Computed values

With DFT (PBEsol), we obtain for RuSi [Pm-3m] (in hydrostatic tension) (remark: not checked against measurements; in r2SCAN an instability sets in before the peak) a σ_ideal in hydrostatic tension (true stress, first peak) of 42.1 GPa and a nominal mean linear strain at the stress peak of 14 %.